NaLiHg2F6 [R-3] / r2SCAN / electron band mass: 0.55 m0
BaHfWN4 [P21/m] / r2SCAN / electron band mass: 1.50 m0